rutile magnesium difluoride, Br_F defect by DD-RSH-CAM → nearest-neighbour Br–F distance, charge state +5 1.72 angstrom, magnitude of the Br displacement from its lattice site for defect charge +5 1.42 angstrom, nearest-neighbour Br–F distance, charge state +4 1.77 angstrom, magnitude of the Br displacement from its lattice site for defect charge +4 1.42 angstrom, nearest-neighbour Br–F distance, charge state +2 1.82 angstrom, magnitude of the Br displacement from its lattice site for defect charge +2 2.13 angstrom